barium metavanadate (C2/m) by r2SCAN → electron density-of-states effective mass 7.7 m_0, effective density of states at the conduction band edge at 300 K 5.4e+20 cm⁻³, energy of the next conduction band above the lowest one 0.11 eV, hole effective mass 1.8 m_0, m*_DOS,h 3.5 m_0, effective density of states in the valence band at 300 K 1.6e+20 cm⁻³
BaNd2In2O7 (P42/mnm) by r2SCAN → electron density-of-states effective mass 0.38 m_0, effective density of states at the conduction band edge at 300 K 5.8e+18 cm⁻³, energy of the next conduction band above the lowest one 0.20 eV, hole effective mass 1.0 m_0, m*_DOS,h 2.6 m_0, effective density of states in the valence band at 300 K 1.1e+20 cm⁻³
Na2Sc2NpS6 (C2/m) by r2SCAN → electron density-of-states effective mass 6.1 m_0, effective density of states at the conduction band edge at 300 K 3.8e+20 cm⁻³, gap to the next-higher conduction band in the same spin channel 0.03 eV, hole effective mass 9.1 m_0, m*_DOS,h 9.6 m_0, effective density of states in the valence band at 300 K 7.5e+20 cm⁻³
Sr2MnPaO6 (I4/mmm) by r²SCAN+U → electron density-of-states effective mass 5.7 m_0, effective density of states at the conduction band edge at 300 K 3.4e+20 cm⁻³, gap to the next-higher conduction band in the same spin channel 0.73 eV, hole effective mass 1.4 m_0, m*_DOS,h 3.2 m_0, effective density of states in the valence band at 300 K 1.4e+20 cm⁻³
TiVO4 (Pmn2_1) by r²SCAN+U → electron density-of-states effective mass 3.5 m_0, effective density of states at the conduction band edge at 300 K 1.7e+20 cm⁻³, gap to the next-higher conduction band in the same spin channel 0.00 eV, energy offset to the CBM of the other spin channel 0.41 eV, hole effective mass 3.6 m_0, m*_DOS,h 4.6 m_0
RbLiBe2Br6 (R-3) by r²SCAN+rVV10 → electron density-of-states effective mass 0.39 m_0, effective density of states at the conduction band edge at 300 K 6e+18 cm⁻³, energy of the next conduction band above the lowest one 0.28 eV, hole effective mass 8.8 m_0, m*_DOS,h 20 m_0, effective density of states in the valence band at 300 K 2.3e+21 cm⁻³
TlOs(PO4)2 (P-3) by r2SCAN → electron density-of-states effective mass 8.3 m_0, effective density of states at the conduction band edge at 300 K 5.9e+20 cm⁻³, gap to the next-higher conduction band in the same spin channel 0.10 eV, hole effective mass 5.3 m_0, m*_DOS,h 6.5 m_0, effective density of states in the valence band at 300 K 4.1e+20 cm⁻³
Bi2SiO5 (Cmc21) by r2SCAN → electron density-of-states effective mass 0.68 m_0, effective density of states at the conduction band edge at 300 K 1.4e+19 cm⁻³, energy of the next conduction band above the lowest one 0.92 eV, hole effective mass 1.6 m_0, m*_DOS,h 2.1 m_0, effective density of states in the valence band at 300 K 7.7e+19 cm⁻³
MnIn2SnO6 (R-3) by r²SCAN+U → electron density-of-states effective mass 0.27 m_0, effective density of states at the conduction band edge at 300 K 3.6e+18 cm⁻³, gap to the next-higher conduction band in the same spin channel 1.59 eV, hole effective mass 12 m_0, m*_DOS,h 14 m_0, effective density of states in the valence band at 300 K 1.3e+21 cm⁻³
lithiotantite (LiTa3O8) by r2SCAN → electron density-of-states effective mass 3.8 m_0, effective density of states at the conduction band edge at 300 K 1.8e+20 cm⁻³, energy of the next conduction band above the lowest one 0.00 eV, hole effective mass 3.7 m_0, m*_DOS,h 5.4 m_0, effective density of states in the valence band at 300 K 3.1e+20 cm⁻³
Bi3WO7 (C2) by r²SCAN+U → electron density-of-states effective mass 5.9 m_0, effective density of states at the conduction band edge at 300 K 3.6e+20 cm⁻³, gap to the next-higher conduction band in the same spin channel 0.01 eV, hole effective mass 4.6 m_0, m*_DOS,h 3.8 m_0, effective density of states in the valence band at 300 K 1.9e+20 cm⁻³
Na3Pr2NdSe6 (C2/m) by r²SCAN+rVV10 → electron density-of-states effective mass 1.2 m_0, effective density of states at the conduction band edge at 300 K 3.3e+19 cm⁻³, energy of the next conduction band above the lowest one 0.42 eV, hole effective mass 1.1 m_0, m*_DOS,h 3.1 m_0, effective density of states in the valence band at 300 K 1.4e+20 cm⁻³
Na3AgU2Te6 (C2/m) by r²SCAN+rVV10 → electron density-of-states effective mass 4.9 m_0, effective density of states at the conduction band edge at 300 K 2.7e+20 cm⁻³, gap to the next-higher conduction band in the same spin channel 0.00 eV, hole effective mass 6.0 m_0, m*_DOS,h 6.8 m_0, effective density of states in the valence band at 300 K 4.4e+20 cm⁻³
Li6V2O7 (P-1) by r²SCAN+U → electron density-of-states effective mass 5.9 m_0, effective density of states at the conduction band edge at 300 K 3.6e+20 cm⁻³, gap to the next-higher conduction band in the same spin channel 0.02 eV, hole effective mass 34 m_0, m*_DOS,h 25 m_0, effective density of states in the valence band at 300 K 3.1e+21 cm⁻³
C5H4O4N2 (P2_1) by r²SCAN+rVV10 → electron density-of-states effective mass 8.7 m_0, effective density of states at the conduction band edge at 300 K 6.4e+20 cm⁻³, energy of the next conduction band above the lowest one 0.00 eV, hole effective mass 6.0 m_0, m*_DOS,h 8.2 m_0, effective density of states in the valence band at 300 K 5.9e+20 cm⁻³
MgBi (P2_12_12_1) by r²SCAN+rVV10 → electron density-of-states effective mass 0.13 m_0, effective density of states at the conduction band edge at 300 K 1.2e+18 cm⁻³, energy of the next conduction band above the lowest one 0.21 eV, hole effective mass 0.41 m_0, m*_DOS,h 1.5 m_0, effective density of states in the valence band at 300 K 4.6e+19 cm⁻³
Cs2RuI2F4 (C2/m) by r²SCAN+rVV10 → electron density-of-states effective mass 6.6 m_0, effective density of states at the conduction band edge at 300 K 4.2e+20 cm⁻³, gap to the next-higher conduction band in the same spin channel 0.33 eV, energy offset to the CBM of the other spin channel 0.70 eV, hole effective mass 2.2 m_0, m*_DOS,h 1.6 m_0
HgCd2O3 (R-3m) by r2SCAN → electron density-of-states effective mass 0.20 m_0, effective density of states at the conduction band edge at 300 K 2.2e+18 cm⁻³, energy of the next conduction band above the lowest one 3.34 eV, hole effective mass 1.1 m_0, m*_DOS,h 5.7 m_0, effective density of states in the valence band at 300 K 3.4e+20 cm⁻³
AuSbOSe (P21) by r2SCAN → electron density-of-states effective mass 1.8 m_0, effective density of states at the conduction band edge at 300 K 6.1e+19 cm⁻³, energy of the next conduction band above the lowest one 0.27 eV, hole effective mass 1.2 m_0, m*_DOS,h 1.4 m_0, effective density of states in the valence band at 300 K 4.2e+19 cm⁻³
NaSr2NpTe4 (P2/m) by r²SCAN+rVV10 → electron density-of-states effective mass 0.64 m_0, effective density of states at the conduction band edge at 300 K 1.3e+19 cm⁻³, gap to the next-higher conduction band in the same spin channel 0.44 eV, hole effective mass 1.0 m_0, m*_DOS,h 1.1 m_0, effective density of states in the valence band at 300 K 2.8e+19 cm⁻³
Tl2PdBr3Cl (Amm2) by r²SCAN+rVV10 → electron density-of-states effective mass 0.91 m_0, effective density of states at the conduction band edge at 300 K 2.2e+19 cm⁻³, energy of the next conduction band above the lowest one 2.84 eV, hole effective mass 0.54 m_0, m*_DOS,h 0.53 m_0, effective density of states in the valence band at 300 K 9.6e+18 cm⁻³
K3YBi2Te6 (C2/m) by r²SCAN+rVV10 → electron density-of-states effective mass 0.85 m_0, effective density of states at the conduction band edge at 300 K 2e+19 cm⁻³, energy of the next conduction band above the lowest one 0.37 eV, hole effective mass 1.0 m_0, m*_DOS,h 5.6 m_0, effective density of states in the valence band at 300 K 3.3e+20 cm⁻³
Ba3LaNb3O12 (R3m) by r2SCAN → electron density-of-states effective mass 3.9 m_0, effective density of states at the conduction band edge at 300 K 1.9e+20 cm⁻³, energy of the next conduction band above the lowest one 0.00 eV, hole effective mass 4.3 m_0, m*_DOS,h 9.0 m_0, effective density of states in the valence band at 300 K 6.7e+20 cm⁻³
Cu2ZnO4 (Pbcm) by r2SCAN → electron density-of-states effective mass 2.2 m_0, effective density of states at the conduction band edge at 300 K 8.1e+19 cm⁻³, energy of the next conduction band above the lowest one 0.40 eV, hole effective mass 2.7 m_0, m*_DOS,h 5.8 m_0, effective density of states in the valence band at 300 K 3.5e+20 cm⁻³